DFT results

* Lu2Zr2O7 in C2/m, #12: r²SCAN shifted to the HSE06 gap refractive index at 589 nm approximately along c* 1.88, RI at 589 nm (along b) 1.90, refractive index at 589 nm in a direction 6° from the a axis 1.91
* K3Ac2BiS6 in C2/m, #12: r²SCAN+rVV10 shifted to the HSE06 gap index of refraction at 589 nm for light polarized perpendicular to the ab-plane 2.29, refractive index n along [100] at λ = 589 nm 2.45, RI at 589 nm (along b) 2.45
* Li6BiP in R-3m, #166: r²SCAN shifted to the HSE06 gap refractive index for 589 nm light polarised normal to the c axis 3.36, refractive index n_c at 589 nm 3.38
* MgPaI6 in C2/m, #12: r²SCAN+rVV10 shifted to the HSE06 gap RI at 589 nm (along b) 2.03, principal refractive index at 589 nm (axis inclined 53° to c) 2.09, refractive index at 589 nm in a direction 34° from the a axis 2.11
* SrMnP2O7 in P21/c, #14: r²SCAN+U shifted to the HSE06 gap index of refraction at 589 nm for light polarized perpendicular to the ab-plane 1.64, RI at 589 nm (along b) 1.64, refractive index n along [100] at λ = 589 nm 1.66
* TlCaI3 in Cmcm: r²SCAN shifted to the HSE06 gap+SOC refractive index n along [100] at λ = 589 nm 2.28, RI at 589 nm (along b) 2.27, refractive index n_c at 589 nm 2.25
* LiMn4O8 in P212121, #19: r²SCAN+U shifted to the HSE06 gap refractive index n along [100] at λ = 589 nm 2.51, RI at 589 nm (along b) 2.50, refractive index n_c at 589 nm 2.41
* Na2BeGeS4 in I-4, #82: r²SCAN shifted to the HSE06 gap refractive index for 589 nm light polarised normal to the c axis 2.24, refractive index n_c at 589 nm 2.19
* CdAl4P4Se in R3m, #160: r²SCAN shifted to the HSE06 gap refractive index for 589 nm light polarised normal to the c axis 2.81, refractive index n_c at 589 nm 2.90
* Cr3TeI6Br in P3m1: r²SCAN+U+rVV10 shifted to the HSE06 gap refractive index for 589 nm light polarised normal to the c axis 3.23, refractive index n_c at 589 nm 3.37
* KBiCdCl6 in P-31c: r²SCAN shifted to the HSE06 gap+SOC refractive index for 589 nm light polarised normal to the c axis 1.95, refractive index n_c at 589 nm 1.91
* Cs4RbK3F8 in R-3m: r²SCAN shifted to the HSE06 gap refractive index for 589 nm light polarised normal to the c axis 1.49, refractive index n_c at 589 nm 1.48
* BaPdS2 in Cmcm: r²SCAN+rVV10 shifted to the HSE06 gap refractive index n along [100] at λ = 589 nm 3.19, RI at 589 nm (along b) 2.36, refractive index n_c at 589 nm 3.35
* C5NCl5 in Pc, #7: r²SCAN+rVV10 shifted to the HSE06 gap refractive index at 589 nm in a direction 30° from the a axis 1.79, RI at 589 nm (along b) 1.86, principal refractive index at 589 nm (axis inclined 39° to c) 2.12
* Na2SmBiSe4 in P2/m, #10: r²SCAN+rVV10 shifted to the HSE06 gap refractive index at 589 nm approximately along c* 2.87, refractive index at 589 nm in a direction 7° from the a axis 3.14, RI at 589 nm (along b) 3.20
* Rb2UBr4F2 in C2/m, #12: r²SCAN+U shifted to the HSE06 gap principal refractive index at 589 nm (axis inclined 46° to c) 1.64, refractive index at 589 nm in a direction 36° from the a axis 1.74, RI at 589 nm (along b) 1.76
* TiS2 in R-3m: r²SCAN+rVV10 shifted to the HSE06 gap refractive index for 589 nm light polarised normal to the c axis 4.21, refractive index n_c at 589 nm 3.09; vs experiment: TiS2 (P-3m1): refractive index 3.79 (at 589 nm, only one index listed), refractive index 3.7
* Y8Cu7MgO20 in P1: r²SCAN shifted to the HSE06 gap refractive index at 589 nm in a direction 7° from the a axis 1.93, refractive index n_c at 589 nm 2.01, refractive index at 589 nm nearly normal to the ac plane 2.03
* LiCdInSe3 in Cm, #8: r²SCAN+rVV10 shifted to the HSE06 gap refractive index at 589 nm in a direction 52° from the a axis 2.64, RI at 589 nm (along b) 2.67, principal refractive index at 589 nm (axis inclined 27° to c) 2.68
* MnH2C6O4S in C2/c, #15: r²SCAN+rVV10 shifted to the HSE06 gap principal refractive index at 589 nm (axis inclined 54° to c) 1.60, refractive index at 589 nm in a direction 34° from the a axis 1.91, RI at 589 nm (along b) 2.05
* Na3PtSc3O8 in R-3m, #166: r²SCAN shifted to the HSE06 gap refractive index for 589 nm light polarised normal to the c axis 2.05, refractive index n_c at 589 nm 1.86
* SbTeBr in P3m1, #156: r²SCAN shifted to the HSE06 gap+SOC refractive index for 589 nm light polarised normal to the c axis 4.52, refractive index n_c at 589 nm 3.68
* Bi2OF4 in C2/c, #15: r²SCAN shifted to the HSE06 gap+SOC RI at 589 nm (along b) 2.03, refractive index at 589 nm in a direction 3° from the a axis 2.03, refractive index at 589 nm approximately along c* 2.08
* CuAu-ordered InAlAs2 in P-4m2: r²SCAN+rVV10 shifted to the HSE06 gap refractive index for 589 nm light polarised normal to the c axis 3.48, refractive index n_c at 589 nm 3.56